Computed values

crystal; space group; case; functional; heat of formation [eV/atom]; lab value
WN2; P-6m2, no. 187; -; r²SCAN; -0.3; -
PdHfO4; P2/m, no. 10; -; r²SCAN; -2.1; -
Sr2InAlO5; P21/c, no. 14; -; r²SCAN; -2.8; -
MnCoGa6; Cmmm, no. 65; -; r²SCAN; -0.1; -
PtV2Te3; C2/m; -; r2SCAN+rVV10; -0.5; -
MnRhBe2; Fm-3m, no. 225; -; r²SCAN; -0.5; -
Bi2ZnFeTe5; Pm, no. 6; -; r2SCAN+rVV10; -0.3; -
ScRhB; Pbam, no. 55; -; r²SCAN; -0.8; -
HfRu2Te6; Pnnm, no. 58; -; r2SCAN+rVV10; -0.4; -
YPSe3; P21/c; -; r2SCAN+rVV10; -1.1; -
MoGa2Si; P21/c, no. 14; -; r²SCAN; 0.0; -
Cs3Bi2Cu3S6; P2/c, no. 13; -; r²SCAN; -0.7; -
LaTbO3; Pnma, no. 62; spin-paired calculation; r2SCAN+U; -3.8; -
CoAl3; P42/mnm, no. 136; spin-paired calculation; r²SCAN; -0.3; CoAl3 (phase not stated): formation enthalpy -36.4 kcal/mol (298 K)
Li2Ti2VN5; C2/c, no. 15; -; r²SCAN; -1.4; -
BaIn2BiSb; P-3m1, no. 164; -; r2SCAN+rVV10; -0.6; -